BiO6Ru2 in P-31m was studied in LAK (remark: doubtful: it includes the strain energy of another functional's geometry), where its formation energy equals -1.24 eV/atom.

Ag2InSbSe4 in Cccm was studied in HSE06 (remark: doubtful: it includes the strain energy of another functional's geometry), where its formation energy equals -0.30 eV/atom.

CNb2Se2 in R-3m (started as R-3m) was studied in vdW-DF3-opt2, where its formation energy equals -0.86 eV/atom.

Within MS1, In2S3Sn3Te3 in R3m (remark: doubtful: it includes the strain energy of another functional's geometry) is found to have a formation energy of -0.28 eV/atom.

Within rSCAN, BiIn2NiPd in P3m1 (remark: doubtful: it includes the strain energy of another functional's geometry) is found to have a formation energy of -0.17 eV/atom.

Within r2SCAN, an atomically thin sheet of ordered WSSe0.5Te0.5 is found to have a formation energy of -0.60 eV/atom.

Within r2SCAN, As5Ga6P in C2 is found to have a formation energy of -0.47 eV/atom.

ordered La4BiTe2Se0.5S0.5 in C2/m was studied in HSE06, where its formation energy equals -1.79 eV/atom.

Within r2SCAN, Cu3La2Sn6 in I4mm is found to have a formation energy of -0.43 eV/atom.

FeMgPdPt in Pmmm was studied in r2SCAN, where its formation energy equals -0.48 eV/atom.

delafossite CuO2Sc in R-3m was studied in RPA@r2SCAN, where its formation energy equals -2.64 eV/atom.

ordered Hg0.5Cd0.5Se0.5Te0.5 in P3m1 was studied in PBEsol, where its formation energy equals -0.29 eV/atom.

Within MACE-MPA-0 (machine-learned potential), CoPd2Zr in P4/mmm is found to have a formation energy of -0.51 eV/atom.

Within r2SCAN, CuIn3Nd in I4mm is found to have a formation energy of -0.44 eV/atom.

Within LDA, Ti5MoRh4 in P4/mmm is found to have a formation energy of -0.67 eV/atom.

MgOs2Ta in P4/mmm was studied in optPBE-vdW, where its formation energy equals -0.22 eV/atom.